Computed values

Crystal & Space group & Theory & Result \\
\hline
monoclinic Al3 Am1 Ca1 O7 & P2$_{1}$ & r2SCAN & electron DOS effective mass 12 m₀; effective conduction band density of states (300 K) 1.1e+21 per cm³; E(next same-spin CB) − E(lowest CB) 0.00 eV; energy separation to the opposite-spin conduction band minimum 2.23 eV; m$_{h}$* 44 m₀; m$_{dh}$* 15 m₀ \\
tetragonal Fe1 O6 Ta1 Ti1 & P4$_{2}$nm & r2SCAN+U & electron DOS effective mass 12 m₀; effective conduction band density of states (300 K) 1.1e+21 per cm³; E(next same-spin CB) − E(lowest CB) 0.00 eV; m$_{h}$* 2.0 m₀; m$_{dh}$* 2.0 m₀; valence-band effective DOS at 300 K 7.1e+19 per cm³ \\
cubic Ni1 O6 Pu1 Ra2 & Fm$\bar{3}$m & r2SCAN+U & electron DOS effective mass 9.0 m₀; effective conduction band density of states (300 K) 6.8e+20 per cm³; E(next same-spin CB) − E(lowest CB) 0.00 eV; energy separation to the opposite-spin conduction band minimum 0.74 eV; m$_{h}$* 3.6 m₀; m$_{dh}$* 2.0 m₀ \\
orthorhombic C2 Fe1 N7 Sr6 & P2$_{1}$2$_{1}$2 & r2SCAN & electron DOS effective mass 1.8 m₀; effective conduction band density of states (300 K) 6.3e+19 per cm³; E(next same-spin CB) − E(lowest CB) 0.00 eV; m$_{h}$* 2.7 m₀; m$_{dh}$* 3.9 m₀; valence-band effective DOS at 300 K 1.9e+20 per cm³ \\